Computed values

compound & symmetry & system & theory & remark & result \\
\hline
monoclinic Au8 Ca1 Pt4 & C2/m & neutral gold vacancy (next to 5 Au, 1 Ca and 4 Pt), 26-atom supercell, referenced to the pure elements & r2SCAN+SOC & doubtful: it includes the strain energy of another functional's geometry & formation energy 0.65 eV \\
Sc3Pd2Zn3 & P-62m & - & DFT (PBEsol) & - & bulk modulus 95 GPa \\
monoclinic Al2 Ga5 Sb7 & Cm & indium replacing gallium (site 5 of 5), sublattice concentration 1/15 & HSE06 hybrid DFT & - & calculated widest gap near the Fermi level 0.902 eV; calculated gap between filled and empty levels 0.902 eV \\
trigonal ordered Zr0.75Ti0.25Se0.25Te1.75 & P3m1 & neutral tellurium vacancy (site 4 of 7), 36-atom supercell, referenced to the pure elements & DFT-LDA & doubtful: it includes the strain energy of another functional's geometry & formation energy 2.64 eV \\